Ge5SiN8 in F-43m (+0.75% biaxial strain in the (111) plane) was studied in DFT-PBEsol, where its min. optical phonon freq. at Γ (imag. as negative) equals 141.8 1/cm, its isotropic average of the lattice thermal conductivity tensor at 300 K equals 39.80 W/(m K), its basal-plane (⊥ c) lattice thermal conductivity at T = 300 K equals 39.38 W/(m K), its lattice thermal conductivity κ_L along c at 300 K equals 40.65 W/(m K) and its average lattice thermal conductivity of the isotopically pure crystal at 300 K equals 41.82 W/(m K).

Within PET-OMAD-S (machine-learned potential), WGe2 in I4/mmm is found to have a min. optical phonon freq. at Γ (imag. as negative) of 166.8 1/cm.